DFT results

- gaseous AlCl2(NHMe), name: dichloro(methylamido)aluminium: ωB97X-D3(BJ) net atomic charge of aluminum in the Hirshfeld scheme 0.56 e, partial charge per Cl atom (Hirshfeld) -0.20 e, Hirshfeld charge on the methylamido ligand -0.16 e
- gaseous AlH2(NMe3)⁻, singlet, anion of: dihydrido(trimethylamine)aluminium: ωB97X-D3(BJ) net atomic charge of aluminum in the Hirshfeld scheme -0.45 e, q_Hirshfeld of each terminal H on the central Al -0.26 e, Hirshfeld charge on the trimethylamine ligand -0.03 e
- gaseous AlH(SiH3)⁺, singlet, cation of: hydrido(silyl)aluminium: ωB97X-D3(BJ) net atomic charge of aluminum in the Hirshfeld scheme 0.84 e, Hirshfeld charge on the terminal H atom bonded to the central Al -0.07 e, summed Hirshfeld charge of the atoms in the silyl ligand 0.23 e
- gaseous Al(vinyl)2, name: divinylaluminium: ωB97X-D3(BJ) net atomic charge of aluminum in the Hirshfeld scheme 0.40 e, Hirshfeld charge on each vinyl ligand -0.20 e, integrated spin density on the Al atom (Hirshfeld partitioning) 0.78, Hirshfeld spin population on each vinyl ligand 0.11
- gaseous AlCl2(SMe)⁺, doublet, cation of: dichloro(methanethiolato)aluminium: ωB97X-D3(BJ) net atomic charge of aluminum in the Hirshfeld scheme 0.63 e, partial charge per Cl atom (Hirshfeld) -0.08 e, Hirshfeld charge on the methanethiolato ligand 0.54 e, integrated spin density on the Al atom (Hirshfeld partitioning) 0.04, unpaired spin population on each chlorine from Hirshfeld analysis 0.01, Hirshfeld spin population on the methanethiolato ligand 0.95
- gaseous AlPhCl⁻, singlet, anion of: chloro(phenyl)aluminium: ωB97X-D3(BJ) net atomic charge of aluminum in the Hirshfeld scheme -0.11 e, Hirshfeld charge on the phenyl ligand -0.49 e, net atomic charge of chlorine in the Hirshfeld scheme -0.40 e
- gaseous AlI3, name: aluminium triiodide: ωB97X-D3(BJ) net atomic charge of aluminum in the Hirshfeld scheme 0.35 e, partial charge per I atom (Hirshfeld) -0.12 e
- gaseous AlH2Br⁺, doublet, cation of: bromodihydridoaluminium: ωB97X-D3(BJ) net atomic charge of aluminum in the Hirshfeld scheme 0.79 e, minimum Hirshfeld atomic charge q(H) -0.04 e, max. Hirshfeld charge on one H atom 0.03 e, net atomic charge of bromine in the Hirshfeld scheme 0.22 e, integrated spin density on the Al atom (Hirshfeld partitioning) 0.14, lowest Hirshfeld spin population among the hydrogen atoms 0.02
- gaseous AlMe(SMe), name: (methanethiolato)(methyl)aluminium: ωB97X-D3(BJ) net atomic charge of aluminum in the Hirshfeld scheme 0.34 e, Hirshfeld partial charge on the methyl (Me) ligand -0.17 e, Hirshfeld charge on the methanethiolato ligand -0.17 e, integrated spin density on the Al atom (Hirshfeld partitioning) 0.75, sum of Hirshfeld atomic spin populations over the methyl ligand 0.12, Hirshfeld spin population on the methanethiolato ligand 0.13
- gaseous AlH2(OH)⁻, doublet, anion of: dihydrido(hydroxo)aluminium: ωB97X-D3(BJ) (remark: the ion is at best metastable) net atomic charge of aluminum in the Hirshfeld scheme -0.13 e, q_min (Hirshfeld, one terminal H on central Al) -0.25 e, most positive Hirshfeld partial charge on a single terminal H at the Al centre -0.24 e, Hirshfeld charge on the OH ligand -0.38 e, integrated spin density on the Al atom (Hirshfeld partitioning) 0.83, min. Hirshfeld spin pop. per terminal H on central Al 0.04
- gaseous Al(NCO)⁻, doublet, anion of: (isocyanato)aluminium: ωB97X-D3(BJ) (remark: more diffuse functions might bind the anion more) net atomic charge of aluminum in the Hirshfeld scheme -0.44 e, Hirshfeld charge on the isocyanato ligand -0.56 e, integrated spin density on the Al atom (Hirshfeld partitioning) 0.89, Hirshfeld spin population on the isocyanato ligand 0.11
- gaseous AlMePh⁻, singlet, anion of: methyl(phenyl)aluminium: ωB97X-D3(BJ) net atomic charge of aluminum in the Hirshfeld scheme -0.15 e, Hirshfeld partial charge on the methyl (Me) ligand -0.37 e, Hirshfeld charge on the phenyl ligand -0.48 e